Computed values

dolomite-type BaTi(BO3)2 (#148) | r2SCAN meta-GGA | percent change in lattice parameter a per 1% change in volume 0.06 | percent expansion of the c axis for 1% volume expansion 0.89
orthorhombic LaAlO3 (#74) | r2SCAN meta-GGA | percent change in lattice parameter a per 1% change in volume 0.33 | percentage b-axis strain at 1% volumetric strain 0.33 | percent expansion of the c axis for 1% volume expansion 0.34